When Nb_Al (site 2 of 2) in CaAl2O4 (monocalcium aluminate) (P2_1/m) (1 in 8) is calculated with PBEsol+SOC, the net spin moment of the cell is 1.996 μB and the largest orbital moment on one atom, in size is 0.090 μB.